Calculated properties

Cd1 Cu2 Mg3 [P4/mmm] was studied in r2SCAN, where its density of states within about 0.2 eV of the Fermi level equals 0.271 states/eV per atom, its Drude plasma energy (mean over directions) equals 8.249 eV, its Drude plasma energy (in the basal plane) equals 8.232 eV, its Drude plasma energy (along c) equals 8.285 eV, its resistivity times mean free path, ρλ (mean over directions) equals 9.381 10⁻¹⁶ Ω m² and its resistivity times mean free path, ρλ (in the basal plane) equals 9.427 10⁻¹⁶ Ω m². As1 Hf2 [I4/mmm] was studied in r2SCAN, where its density of states within about 0.2 eV of the Fermi level equals 0.619 states/eV per atom, its mean Fermi velocity equals 3.856 10⁵ m/s, its Drude plasma energy (mean over directions) equals 3.900 eV, its Drude plasma energy (in the basal plane) equals 3.266 eV, its Drude plasma energy (along c) equals 4.929 eV and its resistivity times mean free path, ρλ (mean over directions) equals 14.26 10⁻¹⁶ Ω m².